anti-ThCr2Si2-type BiEr₂O₂ by r2SCAN meta-GGA → formation enthalpy -2.58 eV per atom
InIr₂Sc₃ (P4/mmm) by GGA-PBEsol (remark: doubtful) → mean free path of electrons at 300 K 11.76 nm
AuCu₄Er (F4̄3m), (001)-plane biaxial strain: +2.4% by HSE06 hybrid DFT → computed bandgap 0.00 eV
RbCu2VS4 (Ama2), +2.25% shear strain between [100] and [010] by GGA-PBEsol (remark: without LO-TO splitting) → ω_max(Γ) 484 cm⁻¹
Mg3Cd4S5Se2 (R3m) by r2SCAN meta-GGA → mean atomic volume 25.2 A^3/atom
As₄CdGa₂Si (I4̄2m) by MACE-MPA-0 (machine-learned potential) → elastic stiffness constant C44 36.65 GPa, Hill-averaged Poisson ratio 0.318, polycrystalline P-wave velocity 4.443 km/s, transverse elastic wave velocity in the polycrystal 2.296 km/s, Debye temperature from elastic constants 264.1 K
TiFeO3 (Amm2) by TM → DOS within ~0.2 eV of EF 0.294 states/eV per atom, spin polarization ratio near the Fermi energy -99.09 %, highest spin moment of any atom 3.567 Bohr magnetons [measured: TiFeO3 (ilmenite, R-3): ordered moment = 4 μB (for Fe)]
Ba3AsCl3 (Pm-3m), on the lattice of Sr3AsCl3 by HSE06 hybrid DFT → computed bandgap 1.07 eV